compound; space group; case; theory; result
ordered CdS0.2Se0.8; #160; -; DFT (r2SCAN); lowest ω_opt(Γ) (< 0 if imaginary) 24.46 1/cm
Pt3Ru2; #166; +2.4% (0001) biaxial strain, out-of-plane dimension fixed; optB86b-vdW; electronic density of states near the Fermi level (within about 0.2 eV) 1.177 states/eV per atom